Simulation summary

Crystal & Space group & System & Functional & Remark & Result \\
\hline
substitutional nitrogen impurity (N_O) in low-density (5.24 g cm⁻³) amorphous InGaZnO₄ & - & on a host O site, original nearest neighbours Zn (1.86 Å), Zn (1.89 Å) and In (2.05 Å) & DFT-HSE06 & a learned potential made the glass; not checked against measurements, and a related check on crystals missed; the RPA puts such levels lower in energy; one site in one model & transition level ε(1+/1−) measured down from the CBM 1.00 eV \\
monoclinic ZrO2 & P21/c & fourfold O site & DFT-r2SCAN & - & d_NN(O–Zr) 2.15 Å; spring constant for stretching between oxygen and the closest zirconium atom 3.5 eV/Å²; O–Zr distance to the 2nd nearest Zr atom 2.18 Å; k_stretch(O–Zr) for the 2nd closest Zr atom to O 3.3 eV/Å²; 3rd shortest O–Zr interatomic distance 2.26 Å; k_stretch(O–Zr) for the 3rd nearest Zr 1.2 eV/Å² \\
a-SiOCN containing 11 at.% H (Si₄₀O₄₀N₁₈C₁₀H₁₄ cell) & - & reaction Si-C + H2 → Si-H + H-C of one molecule with one Si-C bond, lowest located in a site search for this bond type & PBE0-D3(BJ) on r2SCAN+rVV10 geometries & the same calculation in r2SCAN+rVV10 missed its lab check on reaction energies; the glass is a bond-switching model & reaction energy relative to the gas-phase molecule and the pristine glass (negative = exothermic) -2.35 eV \\
Ti & P63/mmc & W on Ti's site at the I2 stacking fault on (0001) & PBEsol on r2SCAN geometries & not checked against measurements & ΔE_seg (site adjacent to the fault plane, nearest position, negative = segregation favored) -0.259 eV \\
ruthenium monoaluminide (RuAl) & Pm3̄m & point defect Li_Al, chemical-potential range limited by precipitation of the pure elements or by vacancies forming spontaneously, without other compounds as competing phases & PBEsol on r2SCAN geometries & not checked against measurements & solution energy of Li under Ru-rich conditions, relative to bulk Li 1.31 eV; solution energy of Li under Al-rich conditions, relative to bulk Li 2.56 eV \\
moly disilicide (MoSi₂) & I4/mmm & C11b structure, [001] tension at a constant hydrostatic pressure of 8 GPa, other stress components relaxed, stress and strain relative to the hydrostatic state & DFT-PBEsol & - & true tensile stress σ at ε = 1% 5.23 GPa; true tensile stress σ at ε = 2.5% 12.3 GPa; true tensile stress σ at ε = 5% 22.0 GPa; true tensile stress σ at ε = 7.5% 29.2 GPa; true tensile stress σ at ε = 10% 34.6 GPa \\
gas-phase reaction SiH2(NHtBu)2 → SiH(NHtBu)2 + H & - & - & a collision-limit estimate on CCSD(T)//PBE0-D3(BJ) & not checked against measurements & log10 of the upper limit to the high-pressure-limit rate constant (s⁻¹) at 200 °C -26.4; log10 of the upper limit to the high-pressure-limit rate constant (s⁻¹) at 300 °C -18.8; log10 of the upper limit to the high-pressure-limit rate constant (s⁻¹) at 400 °C -13.4 \\
the gas-phase dissociative ionization e⁻ + ReF3 → ReF2 + F⁺ + 2 e⁻ & - & - & PBE0-D3(BJ)//ωB97X-D3(BJ) & not checked against measurements & thermochemical threshold at 0 K 21.96 eV \\
SiO2 & P3121 & α-quartz structure, in biaxial tension in (11-20), equal strains in the plane, free along its normal & DFT-r2SCAN & past the peak, where the crystal may have given way; past the first instability in r2SCAN & relative volume change at 27% biaxial strain 30.4 % \\
clean Cu(111) & - & reaction [CH3S]* + HfCl4 → Cl* + [CH3S]HfCl3 at a full inhibitor layer of methanethiol (bound by MeSH → CH3S* + ½ H2; 6.1 per nm²), supercell area 1.48 nm², p_gas = 10 Pa & transition-state theory on rev-vdW-DF2//r2SCAN+rVV10 & not checked against measurements; from a constrained structure, not a true saddle; the separated products may be too high; with estimated vibrations & log10 of net reaction events per site per second at 150 °C, disregarding competing reactions -4.1; log10 of net reaction events per site per second at 250 °C, disregarding competing reactions -2.3; log10 of net reaction events per site per second at 350 °C, disregarding competing reactions -1.1 \\
the gas-phase ion-pair formation e⁻ + PH2(CF3) → PH(CF3)⁺ (rearranged) + H⁻ + e⁻ & - & - & B2GP-PLYP-D3(BJ)//ωB97X-D3(BJ) & not checked against measurements & thermochemical threshold at 0 K 11.24 eV \\
gas-phase dissociative ionization e⁻ + SiMe(OH) → SiMe + OH⁺ + 2 e⁻ & - & - & ωB97M-V//ωB97X-D3(BJ) & not checked against measurements & thermochemical threshold at 0 K 18.27 eV \\